{"formula": "Pd3Te4", "sg": "R-3m, #166", "xc": "r²SCAN+rVV10", "Bader volume averaged over Pd sites [Å³]": 17.9, "Bader volume averaged over Te sites [Å³]": 27.3}
{"formula": "VFe3Ga", "sg": "Cmcm, #63", "xc": "r2SCAN", "Bader volume averaged over V sites [Å³]": 10.5, "Bader volume averaged over Fe sites [Å³]": 12.6, "Bader volume averaged over Ga sites [Å³]": 13.7}
{"formula": "Na2Ca3CeSe6", "sg": "C2/m, #12", "xc": "r²SCAN+rVV10", "Bader volume averaged over Na sites [Å³]": 9.3, "Bader volume averaged over Ca sites [Å³]": 13.8, "Bader volume averaged over Ce sites [Å³]": 19.6, "Bader volume averaged over Se sites [Å³]": 38.0}
{"formula": "Y3In2Ga3O12", "sg": "Ia-3d", "xc": "r2SCAN", "Bader volume averaged over Y sites [Å³]": 12.3, "Bader volume averaged over In sites [Å³]": 11.3, "Bader volume averaged over Ga sites [Å³]": 8.9, "Bader volume averaged over O sites [Å³]": 13.6}
{"formula": "HoNiGe", "sg": "Pnma, #62", "xc": "r2SCAN", "Bader volume averaged over Ho sites [Å³]": 15.6, "Bader volume averaged over Ni sites [Å³]": 15.9, "Bader volume averaged over Ge sites [Å³]": 20.3}
{"formula": "AgCdCl4", "sg": "P2_1/c, #14", "xc": "r²SCAN+rVV10", "Bader volume averaged over Ag sites [Å³]": 16.7, "Bader volume averaged over Cd sites [Å³]": 16.0, "Bader volume averaged over Cl sites [Å³]": 27.8}
{"formula": "BaNdMn2O6", "sg": "P4/mmm, #123", "xc": "r²SCAN+U", "Bader volume averaged over Ba sites [Å³]": 20.1, "Bader volume averaged over Nd sites [Å³]": 15.6, "Bader volume averaged over Mn sites [Å³]": 7.0, "Bader volume averaged over O sites [Å³]": 11.4}
{"formula": "ZrPd6Ag", "sg": "P4/mmm, #123", "xc": "r2SCAN", "Bader volume averaged over Zr sites [Å³]": 12.3, "Bader volume averaged over Pd sites [Å³]": 16.4, "Bader volume averaged over Ag sites [Å³]": 15.2}
{"formula": "Bi2CuF11", "sg": "P-1, #2", "xc": "r²SCAN+U", "Bader volume averaged over Bi sites [Å³]": 13.0, "Bader volume averaged over Cu sites [Å³]": 8.8, "Bader volume averaged over F sites [Å³]": 14.9}
{"formula": "CaLaFeO4", "sg": "C222_1, #20", "xc": "r²SCAN+U", "Bader volume averaged over Ca sites [Å³]": 12.2, "Bader volume averaged over La sites [Å³]": 18.1, "Bader volume averaged over Fe sites [Å³]": 7.1, "Bader volume averaged over O sites [Å³]": 13.5}
{"formula": "Ba3GdLuS6", "sg": "R-3c, #167", "xc": "r²SCAN+rVV10", "Bader volume averaged over Ba sites [Å³]": 26.7, "Bader volume averaged over Gd sites [Å³]": 17.9, "Bader volume averaged over Lu sites [Å³]": 13.1, "Bader volume averaged over S sites [Å³]": 31.3}
{"formula": "Cu6Zn2Ge", "sg": "P-1, #2", "xc": "r2SCAN", "Bader volume averaged over Cu sites [Å³]": 12.0, "Bader volume averaged over Zn sites [Å³]": 11.9, "Bader volume averaged over Ge sites [Å³]": 15.1}
{"formula": "GdVF6", "sg": "Fm-3m, #225", "xc": "r²SCAN+U", "Bader volume averaged over Gd sites [Å³]": 15.0, "Bader volume averaged over V sites [Å³]": 7.8, "Bader volume averaged over F sites [Å³]": 16.9}
{"formula": "LaMg3Pd2", "sg": "C2/m, #12", "xc": "r2SCAN", "Bader volume averaged over La sites [Å³]": 25.0, "Bader volume averaged over Mg sites [Å³]": 8.7, "Bader volume averaged over Pd sites [Å³]": 40.6}
{"formula": "LiY3Tl4", "sg": "R-3m, #166", "xc": "r2SCAN", "Bader volume averaged over Li sites [Å³]": 4.3, "Bader volume averaged over Y sites [Å³]": 18.1, "Bader volume averaged over Tl sites [Å³]": 37.0}
{"formula": "MgCrP2O7", "sg": "C2, #5", "xc": "r²SCAN+U", "Bader volume averaged over Mg sites [Å³]": 4.7, "Bader volume averaged over Cr sites [Å³]": 11.3, "Bader volume averaged over P sites [Å³]": 2.7, "Bader volume averaged over O sites [Å³]": 14.2}
{"formula": "U(PO4)F2", "sg": "Pmmn, #59", "xc": "r²SCAN+rVV10", "Bader volume averaged over U sites [Å³]": 15.7, "Bader volume averaged over P sites [Å³]": 2.8, "Bader volume averaged over O sites [Å³]": 16.9, "Bader volume averaged over F sites [Å³]": 17.5}
{"formula": "Cu3AsO4", "sg": "P-43m, #215", "xc": "r2SCAN", "Bader volume averaged over Cu sites [Å³]": 13.1, "Bader volume averaged over As sites [Å³]": 8.0, "Bader volume averaged over O sites [Å³]": 12.1}
{"formula": "Ba4LaSn3O12", "sg": "Im-3m, #229", "xc": "r2SCAN", "Bader volume averaged over Ba sites [Å³]": 23.5, "Bader volume averaged over La sites [Å³]": 16.4, "Bader volume averaged over Sn sites [Å³]": 9.8, "Bader volume averaged over O sites [Å³]": 14.3}
{"formula": "Y5Ni2Al3", "sg": "Cmcm, #63", "xc": "r2SCAN", "Bader volume averaged over Y sites [Å³]": 19.6, "Bader volume averaged over Ni sites [Å³]": 25.4, "Bader volume averaged over Al sites [Å³]": 26.5}
{"formula": "Rb2PdCl4", "sg": "P4/mmm, #123", "xc": "r²SCAN+rVV10", "Bader volume averaged over Rb sites [Å³]": 26.7, "Bader volume averaged over Pd sites [Å³]": 22.2, "Bader volume averaged over Cl sites [Å³]": 31.3}
{"formula": "BaCa2MgSi2O8", "sg": "P-3, #147", "xc": "r2SCAN", "Bader volume averaged over Ba sites [Å³]": 22.2, "Bader volume averaged over Ca sites [Å³]": 11.7, "Bader volume averaged over Mg sites [Å³]": 4.5, "Bader volume averaged over Si sites [Å³]": 2.8, "Bader volume averaged over O sites [Å³]": 14.7}
{"formula": "TiOSCl6", "sg": "P-1, #2", "xc": "r²SCAN+U+rVV10", "Bader volume averaged over Ti sites [Å³]": 8.2, "Bader volume averaged over O sites [Å³]": 15.1, "Bader volume averaged over S sites [Å³]": 14.9, "Bader volume averaged over Cl sites [Å³]": 29.7}
{"formula": "La4OS4Cl2", "sg": "Cmc21", "xc": "r2SCAN", "Bader volume averaged over La sites [Å³]": 20.3, "Bader volume averaged over O sites [Å³]": 13.3, "Bader volume averaged over S sites [Å³]": 28.6, "Bader volume averaged over Cl sites [Å³]": 28.9}